Simulation summary

strontium magnesium tungstate (100) [I4/m, No. 87], 11.0 Å film by DFT (LDA) => surface energy 1.60 J m-2